DFT results

Crystal; Space group; System; Method; Remark; Energy of formation [eV per atom]
AlBiMg₁₀; C2, no. 5; -; SCAN; doubtful: it includes the strain energy of another functional's geometry; -0.02
NiZn; R-3m, no. 166; CuPt-type input structure; GGA-PBEsol; doubtful: it includes the strain energy of another functional's geometry; -0.14
Cd₆SSeTe₄; P3, no. 143; -; GGA-PBE; doubtful: it includes the strain energy of another functional's geometry; -0.50
MoNbS₆W; -; ultrathin sheet; vdW-DF-C09; -; -1.11
Ge₂Si; I4/mmm, no. 139; -; GGA-PBE; -; 0.45
C₃Ge₂Mo₃Sn₂; P3m1, no. 156; -; vdW-DF-C09; -; 0.49
Cl₃CsSc; P6₃/mmc, no. 194; -; PET-OMat-S (machine-learned potential); -; -2.16
HfNbO₈W₂; P2/m, no. 10; -; GGA-PBEsol; -; -2.44